Computed values

We ran r²SCAN ΔSCF on r²SCAN+rVV10 geometries on a C atom (bonded to 3 H and C; one of 4 alike) of intact adsorbed Hf(NEtMe)4 on clean TiN(100) (adsorption density 0.56 nm⁻²) (remark: not checked against measurements) and found that its initial-state part of the C 1s shift (relative to C bonded to 3 H and C in gaseous Hf(NEtMe)4, after adding the adsorbate-free surface's work function) is 0.46 eV.